Computed values

When the reaction Ru(EtCp)2 → C14H17Ru* + H* (by C-H scission, on the surface's metal atoms; Ru(EtCp)2 = bis(ethylcyclopentadienyl)ruthenium) at a full inhibitor layer of (dimethylamino)trimethylsilane (bound by SiMe3(NMe2) → SiC3H9* + C2H6N*; 1.2 per nm²) on W(110) + (2×1)-O(3-fold hollow) at θ = 1/2 (1.70 nm² slab cell, gas phase at 10 Pa) is calculated with transition-state theory on rev-vdW-DF2//r2SCAN+rVV10 (remark: not checked against measurements; assumes that the H is carried off; with estimated vibrations), the log10 of the net rate per site in s⁻¹ at 150 °C, ignoring competing reactions is -7.5, the log10 of the net rate per site in s⁻¹ at 250 °C, ignoring competing reactions is -6.3 and the log10 of the net rate per site in s⁻¹ at 350 °C, ignoring competing reactions is -5.4. We ran transition-state theory on r2SCAN+rVV10 on the reaction O-H* + MoO2Cl2 → O-MoO2Cl* + HCl at a full inhibitor layer of bis(dimethylamino)dimethylsilane (bound by SiMe2(NMe2)2 + H* → SiC4H12N* + C2H7N; 1.7 per nm²), less one molecule per cell, on a-HfO<sub>2</sub> (6.7 OH/nm²) (1.19 nm² slab cell, gas phase at 10 Pa) (remark: not checked against measurements; a lower path may exist; from a constrained structure, not a true saddle; includes a rearrangement of the surface; one patch of a glass that a learned potential made; the top may be a constrained point on the way into the layer; with estimated vibrations) and found that its log10 of the net rate per site in s⁻¹ at 250 °C, ignoring competing reactions is 4.1, its log10 of the net rate per site in s⁻¹ at 400 °C, ignoring competing reactions is 3.8 and its log10 of the net rate per site in s⁻¹ at 550 °C, ignoring competing reactions is 3.2. When the reaction 2 CH3SO3* → C2H6SO3* + SO3* at a full inhibitor layer of methanesulfonic acid (bound by MeSO3H → CH3SO3* + ½ H2; 5.4 per nm²) on bare Cu(111) surface (1.48 nm² supercell) is calculated with transition-state theory on r2SCAN+rVV10 (remark: this method missed its lab check on layers' densities and losses; faster ways of decomposing weren't searched; other bonds change too; the product can fall back, so it assumes a further step that takes 1 s; the products may lie far above their lowest places; with estimated vibrations), the log10 of the net rate per site in s⁻¹ at 150 °C, ignoring competing reactions is -14.0, the log10 of the net rate per site in s⁻¹ at 250 °C, ignoring competing reactions is -11.3, the log10 of the net rate per site in s⁻¹ at 350 °C, ignoring competing reactions is -9.5 and the log10 of the net rate per site in s⁻¹ at 450 °C, ignoring competing reactions is -8.2. We ran transition-state theory on r2SCAN+rVV10 on the reaction MoO2Cl2 → MoO2Cl* + Cl* at a full inhibitor layer of octylphosphonic acid (bound by OctPO3H2 → PC8H18O3* + ½ H2; 5.0 per nm²), less one molecule per cell, on bare (100) face of TiN (1.78 nm² slab cell, gas phase at 10 Pa) (remark: not checked against measurements; its electronic state is in doubt; no saddle was found; the product can fall back, so it assumes a further step that takes 1 s; the products lie above the transition state; with estimated vibrations) and found that its log10 of the net rate per site in s⁻¹ at 250 °C, ignoring competing reactions is -13.8, its log10 of the net rate per site in s⁻¹ at 400 °C, ignoring competing reactions is -13.9 and its log10 of the net rate per site in s⁻¹ at 550 °C, ignoring competing reactions is -13.9. We ran transition-state theory on HSE06-D3(BJ)//r2SCAN+rVV10 on the reaction Mo(CO)6 → Mo(CO)5* + CO at a full inhibitor layer of octylphosphonic acid (bound by OctPO3H2 + OH* → PC8H18O3* + H2O; 4.1 per nm²), less one molecule per cell, on a-SiO<sub>2</sub> (4.1 OH/nm²) (1.45 nm² slab cell, gas phase at 10 Pa) (remark: not checked against measurements; an unconfirmed saddle; one patch of a glass that a learned potential made; the reference layer relaxed to a lower form; the separated products may be too high; the slab has a lower form; with estimated vibrations) and found that its log10 of the net rate per site in s⁻¹ at 150 °C, ignoring competing reactions is -19.8, its log10 of the net rate per site in s⁻¹ at 250 °C, ignoring competing reactions is -16.1 and its log10 of the net rate per site in s⁻¹ at 350 °C, ignoring competing reactions is -13.6.